Simulation summary

Task: estimate the r²SCAN+rVV10 shifted to the HSE06 gap result for cubic molybdenum hexafluoride.
Answer: static index of refraction (electronic only) 1.56, high-frequency dielectric constant 2.44, index of refraction n for 589 nm light 1.59, Abbe number V_d 31, direct absorption edge (α = 1 μm⁻¹) 6.18 eV and calculated offset of the absorption onset above the band gap 0.09 eV

Task: estimate the r²SCAN+U shifted to the HSE06 gap result for FeK2O6Pu (Fm-3m).
Answer: static index of refraction (electronic only) 2.51, high-frequency dielectric constant 6.28, index of refraction n for 589 nm light 2.85, direct absorption edge (α = 1 μm⁻¹) 2.58 eV, calculated offset of the absorption onset above the band gap 0.03 eV and direct absorption edge (α = 10 μm⁻¹) 2.69 eV

Q: What does r²SCAN+U shifted to the HSE06 gap give for CrMoO6Ta (C2/c)?
A: The static index of refraction (electronic only) is 2.51, the high-frequency dielectric constant is 6.28, the index of refraction n for 589 nm light is 2.61, the birefringence in the long-wavelength limit is 0.167, the birefringence at 589 nm is 0.386 and the direct absorption edge (α = 1 μm⁻¹) is 1.51 eV.

Q: What does r²SCAN+rVV10 shifted to the HSE06 gap give for LaH2I (P-3m1)?
A: The static index of refraction (electronic only) is 2.29, the high-frequency dielectric constant is 5.25, the index of refraction n for 589 nm light is 2.41, the birefringence in the long-wavelength limit is 0.029, the birefringence at 589 nm is 0.044 and the Abbe number V_d is 14.

Task: estimate the r²SCAN+rVV10 shifted to the HSE06 gap result for H2IPr (R-3m).
Answer: static index of refraction (electronic only) 2.38, high-frequency dielectric constant 5.67, index of refraction n for 589 nm light 2.57, birefringence in the long-wavelength limit 0.083, birefringence at 589 nm 0.169 and direct absorption edge (α = 1 μm⁻¹) 2.69 eV

Task: estimate the r²SCAN+rVV10 shifted to the HSE06 gap result for Br5In2RbZn (I4/mcm).
Answer: static index of refraction (electronic only) 2.17, high-frequency dielectric constant 4.70, index of refraction n for 589 nm light 2.31, birefringence in the long-wavelength limit 0.059, birefringence at 589 nm 0.099 and direct absorption edge (α = 1 μm⁻¹) 2.74 eV

Q: What does r²SCAN+U shifted to the HSE06 gap give for Ba2CrO4 (P21/m)?
A: The static index of refraction (electronic only) is 1.93, the high-frequency dielectric constant is 3.74, the index of refraction n for 589 nm light is 1.98, the birefringence in the long-wavelength limit is 0.087, the birefringence at 589 nm is 0.102 and the Abbe number V_d is 26.

Q: What does r²SCAN shifted to the HSE06 gap give for AtBi2O4Y (P4/mmm)?
A: The static index of refraction (electronic only) is 2.55, the high-frequency dielectric constant is 6.51, the index of refraction n for 589 nm light is 2.83, the birefringence in the long-wavelength limit is 0.126, the birefringence at 589 nm is 0.265 and the direct absorption edge (α = 1 μm⁻¹) is 1.88 eV.